Computed values

formula & space group & functional & remark & orientationally averaged effective hole mass (harmonic average) [m0] \\
\hline
As2OSSe & #1 & r²SCAN+D3(BJ) & doubtful & 0.442 \\